{"compound": "Fe-Pt-Al compound Fe₂PtAl₃", "space_group": "P4/mmm", "method": "PET-OMat-S (machine-learned potential)", "volume [Å³ per atom]": 12.7}
{"compound": "chromium cobalt sulfide CrCo₃S₄", "space_group": "P4̄3m", "method": "r2SCAN", "volume [Å³ per atom]": 16.4}
{"compound": "magnesium beryllium tin arsenide MgBeSn₂As₄", "space_group": "I4̄", "method": "mBEEF", "volume [Å³ per atom]": 24.8}
{"compound": "gadolinium cobalt aluminum germanide Gd₂CoAl₄Ge₂", "space_group": "I4/mmm", "method": "r2SCAN", "volume [Å³ per atom]": 18.5}
{"compound": "Sr2Pb4O4Br3Cl", "space_group": "P1", "method": "rev-vdW-DF2", "volume [Å³ per atom]": 25.5}
{"compound": "Ga-Sn compound Ga₈Sn", "space_group": "I4/mmm", "method": "r2SCAN", "volume [Å³ per atom]": 19.1}
{"compound": "Pd₁₀SeS", "space_group": "P1̄", "method": "LDA", "volume [Å³ per atom]": 14.4}
{"compound": "Ti-Mo compound Ti₄Mo₅", "space_group": "Fmmm", "method": "PET-OMat-S (machine-learned potential)", "volume [Å³ per atom]": 16.1}